DFT results

formula	symmetry	system	method	remark	result
tungsten(VI) oxide (WO3)	P21/c	P_{O}, on the 4e site with 2 W neighbours at a mean 1.97 Å	DFT (r2SCAN)	a lower state may be missing	number of unpaired spins in charge state +3 0.0; number of unpaired spins in charge state +2 1
hafnia (HfO2)	Pca21	C_{Hf}	DFT (r2SCAN)	the spin is unsure	number of unpaired spins in charge state +4 0.0; number of unpaired spins in charge state +3 1; number of unpaired spins in charge state +1 1; number of unpaired spins in charge state 0 0.0; number of unpaired spins in charge state -2 0.0; number of unpaired spins in charge state -3 1
3C-SiC	F-43m	interstitial As	DFT (r2SCAN)	the spin is unsure; a lower state may be missing; the guest may have taken a host atom's site	number of unpaired spins in charge state +5 0.0; number of unpaired spins in charge state +2 1; number of unpaired spins in charge state +1 2; As local moment for q = +2 (PAW sphere) 0.00 Bohr magnetons; As local moment for q = +1 (PAW sphere) 0.01 Bohr magnetons
rutile MgF2	P42/mnm	interstitial Si	DFT (r2SCAN)	the spin is unsure; a lower state may be missing; the guest may have taken a host atom's site	number of unpaired spins in charge state +2 0.0
aluminum arsenide (AlAs)	-	Pb_{Al}	DFT (r2SCAN)	-	number of unpaired spins in charge state +1 0.0; number of unpaired spins in charge state 0 1
sinoite (disilicon dinitride oxide)	-	Al_{i}	DFT (r2SCAN)	the spin is unsure; a lower state may be missing	number of unpaired spins in charge state +3 0.0; number of unpaired spins in charge state +2 1; number of unpaired spins in charge state +1 0.0; number of unpaired spins in charge state -2 1; number of unpaired spins in charge state -3 0.0; Al local moment for q = +2 (PAW sphere) 0.28 Bohr magnetons
ZrO2	Pca21	B on Zr's site	DFT (r2SCAN)	-	number of unpaired spins in charge state +3 0.0; number of unpaired spins in charge state +2 1; number of unpaired spins in charge state +1 0.0; number of unpaired spins in charge state -1 0.0; B local moment for q = +2 (PAW sphere) -0.01 Bohr magnetons
2H-tungsten diselenide	P63/mmc	N_{Se}	r²SCAN+rVV10	-	number of unpaired spins in charge state 0 1; number of unpaired spins in charge state -1 0.0; N local moment for q = 0 (PAW sphere) 0.15 Bohr magnetons
tungstenite (tungsten disulphide)	P63/mmc	Ge_{S}	r²SCAN+rVV10	the spin is unsure	number of unpaired spins in charge state 0 2; number of unpaired spins in charge state -1 1; number of unpaired spins in charge state -2 0.0; Ge local moment for q = 0 (PAW sphere) 0.40 Bohr magnetons; Ge local moment for q = -1 (PAW sphere) 0.27 Bohr magnetons
zinc-blende InAs	F-43m	Ir on In's site	r²SCAN+rVV10	the spin is unsure	number of unpaired spins in charge state +2 0.0; number of unpaired spins in charge state +1 1; Ir local moment for q = +1 (PAW sphere) 0.37 Bohr magnetons
corundum-type gallium(III) oxide	-	Mn_{Ga}	DFT (r2SCAN)	-	number of unpaired spins in charge state +3 1; number of unpaired spins in charge state +2 2; number of unpaired spins in charge state +1 3; number of unpaired spins in charge state 0 4; number of unpaired spins in charge state -1 5; Mn local moment for q = +3 (PAW sphere) 2.12 Bohr magnetons
gallium(III) nitride (GaN)	-	Ag_{Ga}	DFT (r2SCAN)	the spin is unsure	number of unpaired spins in charge state +1 3; number of unpaired spins in charge state 0 2; number of unpaired spins in charge state -1 1; number of unpaired spins in charge state -2 0.0; Ag local moment for q = +1 (PAW sphere) 0.56 Bohr magnetons; Ag local moment for q = 0 (PAW sphere) 0.42 Bohr magnetons
α-beryllia	-	Co_{i}	DFT (r2SCAN)	a lower state may be missing	number of unpaired spins in charge state +3 0.0; number of unpaired spins in charge state +1 2; number of unpaired spins in charge state 0 1; number of unpaired spins in charge state -1 0.0; number of unpaired spins in charge state -2 1; number of unpaired spins in charge state -3 0.0
α-aluminum oxide	R-3c	P_{O}	DFT (r2SCAN)	-	number of unpaired spins in charge state +7 0.0; number of unpaired spins in charge state +5 0.0; number of unpaired spins in charge state +4 1; number of unpaired spins in charge state +3 0.0; number of unpaired spins in charge state +1 0.0; number of unpaired spins in charge state 0 1
Al3N4Y	Cm	B_{Al}, an ordered alloy, on the 2a site with 4 N neighbours at a mean 1.92 Å	DFT (r2SCAN)	-	number of unpaired spins in charge state +3 1; number of unpaired spins in charge state +2 0.0; number of unpaired spins in charge state +1 1; number of unpaired spins in charge state 0 0.0
In3AlAs4	P-43m	Ge on As's site, an ordered alloy	r²SCAN+rVV10	-	number of unpaired spins in charge state 0 1; number of unpaired spins in charge state -1 0.0; Ge local moment for q = 0 (PAW sphere) 0.17 Bohr magnetons
HZO (HfZrO4)	Cmmm	Y_{Hf}	DFT (r2SCAN)	-	number of unpaired spins in charge state 0 1; number of unpaired spins in charge state -1 0.0
Al7N8Sc	Cm	Na_{Al}, an ordered alloy, on the 2a site with 4 N neighbours at a mean 1.91 Å	DFT (r2SCAN)	a lower state may be missing	number of unpaired spins in charge state -1 1; number of unpaired spins in charge state -2 0.0
GeSi3	P-4m2	Pt_{Si}, an ordered alloy, on the 1c site with 4 Si neighbours at a mean 2.36 Å	DFT (r2SCAN)	the spin is unsure	number of unpaired spins in charge state +2 0.0; number of unpaired spins in charge state +1 1; number of unpaired spins in charge state 0 0.0; number of unpaired spins in charge state -1 1; Pt local moment for q = +1 (PAW sphere) 0.18 Bohr magnetons; Pt local moment for q = -1 (PAW sphere) 0.19 Bohr magnetons
molybdenite (molybdenum disulphide)	P63/mmc	Ce_{Mo}	r²SCAN+rVV10	the spin is unsure	number of unpaired spins in charge state -1 1; number of unpaired spins in charge state -2 0.0; Ce local moment for q = -1 (PAW sphere) 0.11 Bohr magnetons
ZrSiO4	I41/amd	As on O's site	DFT (r2SCAN)	-	number of unpaired spins in charge state +5 0.0; number of unpaired spins in charge state +3 0.0; number of unpaired spins in charge state +1 0.0; number of unpaired spins in charge state 0 1; number of unpaired spins in charge state -1 0.0; As local moment for q = 0 (PAW sphere) 0.39 Bohr magnetons
Al7InN8	Cm	Ru_{In}, an ordered alloy	DFT (r2SCAN)	the spin is unsure	number of unpaired spins in charge state +3 2; number of unpaired spins in charge state +2 1; number of unpaired spins in charge state +1 0.0; number of unpaired spins in charge state 0 1; number of unpaired spins in charge state -2 3; Ru local moment for q = +3 (PAW sphere) 1.14 Bohr magnetons
cuprite (copper(I) oxide)	-	Zn_{i}	DFT (r2SCAN)	the spin is unsure; a lower state may be missing	number of unpaired spins in charge state +1 1; number of unpaired spins in charge state 0 0.0; Zn local moment for q = +1 (PAW sphere) 0.12 Bohr magnetons
trigonal LN	-	Na_{Nb}	DFT (r2SCAN)	-	number of unpaired spins in charge state +3 1; number of unpaired spins in charge state +2 0.0; number of unpaired spins in charge state +1 1; number of unpaired spins in charge state 0 0.0; number of unpaired spins in charge state -4 0.0
MgAl2O4 spinel	Fd-3m	As on Al's site	DFT (r2SCAN)	-	number of unpaired spins in charge state +2 0.0; number of unpaired spins in charge state 0 0.0; number of unpaired spins in charge state -2 0.0; number of unpaired spins in charge state -3 1; number of unpaired spins in charge state -4 0.0; As local moment for q = -3 (PAW sphere) 0.33 Bohr magnetons
fluorite cerium dioxide	-	F_{O}	DFT (r2SCAN)	-	number of unpaired spins in charge state +1 0.0; number of unpaired spins in charge state 0 1
Al7GaN8	Cm	Zn_{Ga}, an ordered alloy	DFT (r2SCAN)	-	number of unpaired spins in charge state 0 1; number of unpaired spins in charge state -1 0.0
cubic Y2O3	Ia-3	Sr on Y's site, on the 8a site with 6 O neighbours at a mean 2.28 Å	DFT (r2SCAN)	-	number of unpaired spins in charge state 0 1; number of unpaired spins in charge state -1 0.0
rhombohedral bismuth(III) telluride	-	Cr_{Bi}	r²SCAN+rVV10	-	number of unpaired spins in charge state 0 3; number of unpaired spins in charge state -1 4; Cr local moment for q = 0 (PAW sphere) 3.03 Bohr magnetons; Cr local moment for q = -1 (PAW sphere) 3.40 Bohr magnetons
zinc(II) oxide (ZnO)	-	P_{O}	DFT (r2SCAN)	a lower state may be missing	number of unpaired spins in charge state +5 0.0
hexagonal boron nitride	-	Ti_{i}	r²SCAN+rVV10	the spin is unsure; a lower state may be missing	number of unpaired spins in charge state +2 2; number of unpaired spins in charge state +1 3; number of unpaired spins in charge state 0 2; number of unpaired spins in charge state -1 1; Ti local moment for q = +2 (PAW sphere) 1.50 Bohr magnetons; Ti local moment for q = +1 (PAW sphere) 1.98 Bohr magnetons
zinc-blende GaAs	F-43m	Fe on Ga's site	DFT (r2SCAN)	-	number of unpaired spins in charge state 0 5; number of unpaired spins in charge state -1 4; Fe local moment for q = 0 (PAW sphere) 3.58 Bohr magnetons; Fe local moment for q = -1 (PAW sphere) 3.26 Bohr magnetons